Simulation summary

Q: What does r2SCAN+rVV10 give for Y4GaSe3 in Pm-3m?
A: The elongation of the equilibrium shape is 1, the flatness of the equilibrium shape is 1, the share of the equilibrium shape on its main form of face is 100 %, the mean surface energy of the equilibrium shape is 0.846 J/m² and the formation energy of a 5 nm particle is -1.596 eV per atom.

Task: estimate the r2SCAN meta-GGA result for the (10$\bar{1}$0) facet of PdTl in P6$_3$/mmc, No. 194 (remark: on (10−10), O next to Pd and Tl, H to Pd).
Answer: energy of H2O's fragments side by side in r2SCAN 0.39 eV